Formula  Space group  System  Functional  Result
monoclinic ordered In0.25Ga0.75N  Cm, monoclinic  -  HSE06  magnetization M 0.00 μB/atom
pyrite-type PtP2  Pa-3  (110) surface  r2SCAN  specific surface energy 1.98 J/m²
Dy2MgSn2  P4/mbm  -  r2SCAN  cell volume per atom 26.1 Å^3/atom
tetragonal LiRhCuSb  P4/nmm, tetragonal  -  PBEsol  modulus of elasticity in shear 36 GPa; Young's modulus 98 GPa